Q: What does r2SCAN give for Ta at the W position (next to 4 Ti and 10 W) in Ti2W7 (P-3m1) (1 in 28)?
A: The N(E) within ~0.4 eV of EF is 0.713 states/eV per atom.